DFT results

We ran r²SCAN on 1T-LiTiS2 in P-3m1 and found that its magnetic moment is 0.22 μB/atom.
When cubic GaCr₄S₈ in F4̄3m, #216 is calculated with r²SCAN, the magnetic moment is 0.85 μB/atom.
We ran r²SCAN on Co2Ir3 in R-3m and found that its magnetic moment is 0.00 μB/atom.
When tetragonal Nb₆VRh in I4/mmm, #139 is calculated with r²SCAN, the magnetic moment is 0.00 μB/atom.
When orthorhombic CaGdNi₂Al₄ in Amm2, #38 is calculated with r²SCAN, the magnetic moment is 0.95 μB/atom.
We ran r2SCAN+U on orthorhombic Fr₂RbMnO₄ in Imm2, #44 and found that its magnetic moment is 0.00 μB/atom.
When monoclinic Ga₂AmCl₈ in P2/c, #13 is calculated with r2SCAN+rVV10, the magnetic moment is 0.64 μB/atom.
When tetragonal Zr₄FeRh in I422, #97 is calculated with r²SCAN, the magnetic moment is 0.37 μB/atom.